{"compound": "β-Si3N4(0001) with F and NH coverages of 6.0 and 6.0 nm⁻², respectively", "system": "etch step (*N)2SiF2 + Cl(g) → (*N)SiClF2 + *N• (Cl• breaking the Si-N back bond, from the Si side; once the site has reacted with 1 HF; the site also has a dative bond to *NH2), 1.50 nm² cell", "method": "RPBE//r2SCAN+rVV10", "remark": "not checked against measurements; other bonds change too; without the halogen atom's spin-orbit coupling", "reaction energy from the separated reactants to the product [eV]": -0.92, "minimum ΔE_rxn over the sites sampled (separated reactants → product) [eV]": -0.95}
{"compound": "near-interface Ga-O bond (regular, non-defective) in SiO2 on polar-face GaN", "system": "0.0 Å into the GaN from interface 1, the Ga face, (0001), of GaN against SiO2, total charge 0, reaction: among the atoms of Ga-O + HF, a step that breaks Ga-O, Ga-F and O-H and forms Ga-F, Ga-O and O-H", "method": "r2SCAN", "remark": "one path at one site in one model; a more direct path may be much lower; may include a change elsewhere in the stack; only H's modes are counted, with one too many at the saddle; not checked against measurements", "vibrational zero-point term in the forward activation barrier for ¹H [eV]": -0.019, "zero-point energy contribution to the forward reaction barrier for deuterium [eV]": -0.014, "zero-point vibrational energy correction to the reverse activation barrier, ordinary hydrogen (¹H) [eV]": -0.019, "ZPE correction to the reverse activation energy (D) [eV]": -0.014, "zero-point energy contribution to ΔE of reaction, with hydrogen [eV]": 0.000, "difference in zero-point energy between products and reactants, with deuterium [eV]": 0.000}